Formula; Space group; Method; Remark; ΔH_mix from the Fm-3m end members Pb and Cd [meV atom⁻¹]
CdPb; P4/mmm; WC; doubtful: it includes the strain energy of another functional's geometry; 63.68